Simulation summary

## Y₃Pd₈Cu (Cm), neutral Pd-site vacancy (V_Pd) (site 2 of 4), supercell of 36 atoms
DFT-r2SCAN results
mean outward shift of the defect site's first shell of neighbours: -0.219 Å
largest shift of a host atom: 0.403 Å

## Ta2W3MoN6 (P3m1), neutral Ta-on-Mo antisite, 48-atom cell
DFT-r2SCAN results
mean outward shift of the defect site's first shell of neighbours: 0.054 Å
largest shift of a host atom: 0.138 Å

## Hf₂ZnC (P2₁/m), neutral Zn-site vacancy (V_Zn), supercell of 32 atoms
DFT-r2SCAN results
mean outward shift of the defect site's first shell of neighbours: 0.001 Å
largest shift of a host atom: 0.049 Å

## V₂NbTa₂C₅ (R3m), neutral vanadium-site vacancy (v_V) (site 1 of 2), supercell of 40 atoms
DFT-r2SCAN results
mean outward shift of the defect site's first shell of neighbours: 0.037 Å
largest shift of a host atom: 0.134 Å

## ordered Hf₁.₅Zr₀.₅N (C2/m), neutral N-site vacancy (V_N) (next to 5 Hf and 1 Zr), supercell of 36 atoms
DFT-r2SCAN results
mean outward shift of the defect site's first shell of neighbours: 0.054 Å
largest shift of a host atom: 0.059 Å

## YPd₄P₂ (P4₂/mnm), neutral Pd-site vacancy (V_Pd), supercell of 28 atoms
DFT-r2SCAN results
mean outward shift of the defect site's first shell of neighbours: -0.066 Å
largest shift of a host atom: 0.265 Å

## Hf₃IrAu₂Al₃ (P31m), neutral Au-site vacancy (V_Au), supercell of 27 atoms
DFT-r2SCAN results
mean outward shift of the defect site's first shell of neighbours: 0.008 Å
largest shift of a host atom: 0.054 Å

## Sc₃Sb₂Te (P6₃/mmc), neutral Te-on-Sc antisite defect (Te_Sc) (next to 6 Sb), supercell of 48 atoms
DFT-r2SCAN results
mean outward shift of the defect site's first shell of neighbours: 0.029 Å
largest shift of a host atom: 0.141 Å

## Ba₈SrPt₄ (P1̄), neutral Ba-site vacancy (V_Ba) (site 1 of 4), supercell of 26 atoms
DFT-r2SCAN results
mean outward shift of the defect site's first shell of neighbours: 0.149 Å
largest shift of a host atom: 0.233 Å

## MgScNiCu (F4̄3m), neutral Ni-on-Mg antisite defect (Ni_Mg), supercell of 32 atoms
DFT-r2SCAN results
mean outward shift of the defect site's first shell of neighbours: -0.113 Å
largest shift of a host atom: 0.135 Å

## BaAuIn3 (I4mm), neutral In vacancy (4-fold site), 25-atom cell
DFT-r2SCAN results
mean outward shift of the defect site's first shell of neighbours: 0.070 Å
largest shift of a host atom: 0.214 Å

## ordered W₀.₅Mo₀.₅Ge₀.₂₅Si₁.₇₅ (Cm), neutral Mo-site vacancy (V_Mo), supercell of 36 atoms
DFT-r2SCAN results
mean outward shift of the defect site's first shell of neighbours: -0.044 Å
largest shift of a host atom: 0.139 Å

## RhPdCuAl (F4̄3m), neutral Cu-on-Al antisite defect (Cu_Al), supercell of 32 atoms
DFT-r2SCAN results
mean outward shift of the defect site's first shell of neighbours: 0.019 Å
largest shift of a host atom: 0.028 Å

## ordered In₀.₂Ga₀.₈P (R3m), neutral Ga-site vacancy (V_Ga) (site 2 of 4), supercell of 30 atoms
DFT-PBEsol results
mean outward shift of the defect site's first shell of neighbours: -0.162 Å
largest shift of a host atom: 0.203 Å

## ZrNbCo4 (F-43m), neutral Nb vacancy, 24-atom cell
DFT-r2SCAN results
mean outward shift of the defect site's first shell of neighbours: -0.014 Å
largest shift of a host atom: 0.523 Å

## ZrTi4NbN6 (P2/m), neutral Ti vacancy (site 2 of 2), 24-atom cell
DFT-r2SCAN results
mean outward shift of the defect site's first shell of neighbours: 0.075 Å
largest shift of a host atom: 0.141 Å

## InGa2Al2P5 (I-4m2), neutral P vacancy (next to 2 Al and 2 Ga), 30-atom cell
DFT-r2SCAN results
mean outward shift of the defect site's first shell of neighbours: -0.137 Å
largest shift of a host atom: 0.557 Å

## LaScAl₂ (Fm3̄m), neutral Sc-site vacancy (V_Sc), supercell of 32 atoms
DFT-r2SCAN results
mean outward shift of the defect site's first shell of neighbours: 0.016 Å
largest shift of a host atom: 0.065 Å

## SrPd₂GaSn (P4/nmm), neutral Sn-site vacancy (V_Sn), supercell of 30 atoms
DFT-PBEsol results
mean outward shift of the defect site's first shell of neighbours: -0.529 Å
largest shift of a host atom: 0.961 Å

## ZrTiZn4 (F-43m), neutral Zr vacancy, 24-atom cell
DFT-r2SCAN results
mean outward shift of the defect site's first shell of neighbours: -0.009 Å
largest shift of a host atom: 0.041 Å

## TaV₂Mn₃ (P4/mmm), neutral Mn-site vacancy (v_Mn) (next to 6 Mn, 4 Ta and 4 V), supercell of 24 atoms
DFT-r2SCAN results
mean outward shift of the defect site's first shell of neighbours: -0.019 Å
largest shift of a host atom: 0.041 Å

## In5P2Sb3 (Cm), neutral P vacancy (site 2 of 2), 40-atom cell
DFT-r2SCAN results
mean outward shift of the defect site's first shell of neighbours: -0.118 Å
largest shift of a host atom: 0.643 Å

## Mg₂MnPd₃ (P3̄m1), neutral Mg-on-Mn antisite defect (Mg_Mn), supercell of 36 atoms
DFT-PBEsol results
remark: not the ground state
mean outward shift of the defect site's first shell of neighbours: 0.029 Å
largest shift of a host atom: 0.039 Å

## ordered MgHf₀.₅Ti₀.₅N₂ (P2/m), neutral Ti-site vacancy (V_Ti), supercell of 32 atoms
DFT-r2SCAN results
mean outward shift of the defect site's first shell of neighbours: 0.178 Å
largest shift of a host atom: 0.184 Å